DFT results

Within RPBE//rev-vdW-DF2, the reaction Rh(cod)(Cp)* → Rh(Cp)* + cod* on Rh(211) precovered with 11.2 H per nm² (1.78 nm² cell, cod: 1,5-cyclooctadiene) (remark: an adsorbate's ring lies on the surface, and has nearly left its metal; DFT didn't follow the whole path; the reactant is unbound in this method, so this means little) is found to have an Ea from the adsorbed reactant of 2.15 eV.

the reaction TiCpCl* → Ti(Cp)* + Cl* on Si/Ti-terminated C54-TiSi2(131) (axes a < b < c) was studied in optB88-vdW//rev-vdW-DF2 (remark: the same calculation in rev-vdW-DF2 missed its lab check), where its Ea from the adsorbed reactant equals 1.10 eV.

the reaction Ni(iPr-amd)2* → Ni(CH3CH(CH3)NC(CH2)NCH(CH3)CH3)(iPr-amd)* + H* on Ni/Si-terminated NiSi(111) precovered with 3.9 CH3 per nm² (1.54 nm² cell, iPr-amd: N,N'-diisopropylacetamidinate) was studied in r2SCAN+rVV10//rev-vdW-DF2 (remark: the same calculation in rev-vdW-DF2 missed its lab check on clean surfaces' barriers; an adsorbed state may be short-lived; the surface itself rearranges; the layer rearranges into a higher form than its reference, and a lower one may exist), where its Ea from the adsorbed reactant equals 1.27 eV.

Within optB88-vdW//rev-vdW-DF2, the reaction Ta(N(CH3)2)5(NH)* → Ta(HN(CH3)2)(N(CH3)2)4N* on N-terminated ε-TaN(10-11) (remark: the same calculation in rev-vdW-DF2 missed its lab check; only an estimate, as no saddle converged) is found to have an Ea from the adsorbed reactant of 1.19 eV.

Within RPBE//rev-vdW-DF2, the reaction CH3CCHC* → CH2CCHC* + H* on Al-terminated Ni2Al3(10-11) is found to have an Ea from the adsorbed reactant of 1.27 eV.

the conversion of adsorbed Ru(acac)2(CO)2 into adsorbed Ru(acac)2(CO) plus adsorbed CO on Ru(0001) covered beforehand with 15.7 Zn per nm² (1.59 nm² cell, acac: acetylacetonate) was studied in r2SCAN+rVV10//rev-vdW-DF2 (remark: the same calculation in rev-vdW-DF2 missed its lab check on clean surfaces' barriers), where its Ea from the adsorbed reactant equals 1.48 eV and its TS energy vs. gas-phase reactant equals 0.81 eV.

CNH_ads → CN_ads + H_ads on aluminum-terminated NiAl(100) was studied in rev-vdW-DF2 (remark: this method missed its lab check), where its Ea from the adsorbed reactant equals 1.64 eV.

the elementary step SiF3I* → SiF3* + I* at the Co/Si-terminated (110) surface of CoSi2 was studied in optB88-vdW//rev-vdW-DF2 (remark: the same calculation in rev-vdW-DF2 missed its lab check), where its Ea from the adsorbed reactant equals 0.32 eV and its TS energy vs. gas-phase reactant equals -0.27 eV.

Within rev-vdW-DF2, the reaction MoOCl3* → MoOCl2* + Cl* on Mo(110) precovered with 14.3 Zn per nm² (1.12 nm² cell) (remark: this method missed its lab check on clean surfaces' barriers) is found to have an Ea from the adsorbed reactant of 0.24 eV, a TS energy vs. gas-phase reactant of -1.56 eV and a transition-state energy relative to that on the clean surface, both referenced to the gas phase of 3.60 eV.

Within rev-vdW-DF2, decomposition of adsorbed Al(CH3)2Cl to adsorbed Al(CH3)Cl and adsorbed CH3 on Al/Ru-terminated RuAl(110) (remark: this method missed its lab check; it probably has a faster way to split) is found to have an Ea from the adsorbed reactant of 0.09 eV and a TS energy vs. gas-phase reactant of -1.85 eV.

the reaction AlF* → Al* + F* on Al-terminated D023-ZrAl3(110) was studied in r2SCAN+rVV10//rev-vdW-DF2 (remark: the same calculation in rev-vdW-DF2 missed its lab check), where its Ea from the adsorbed reactant equals 0.44 eV and its TS energy vs. gas-phase reactant equals -1.71 eV.

Within r2SCAN+rVV10//rev-vdW-DF2, the reaction SiH4* → SiH3* + H* on Si-terminated PtSi(011) (axes b < a < c) precovered with 3.8 CH3 per nm² (slab cell with a surface area of 1.58 nm²) (remark: the same calculation in rev-vdW-DF2 missed its lab check on clean surfaces' barriers) is found to have an Ea from the adsorbed reactant of 0.45 eV, an ETS − E(separately adsorbed products) of 1.97 eV and a TS energy vs. gas-phase reactant of 0.18 eV.